Computed values

EAM (force field) run on Mo3 Ta4(100) surface (space group C2/m), 5.1 Å slab finished: surface formation energy = 2.57 J/m²